Crystal	Symmetry	Functional	Result
CH4N3Rb	Pnma	r2SCAN+rVV10	electron density of states mass 3.2 m_e; effective density of conduction states at 300 K 1.4e+20 per cm³; distance to the next conduction band 0.00 eV; hole mass 2.4 m_e; hole density of states mass 2.8 m_e; effective density of valence states at 300 K 1.2e+20 per cm³
HfTiCu$_2$Ge$_4$	P4mm, no. 99	r2SCAN	volume 15.5 Å³ per atom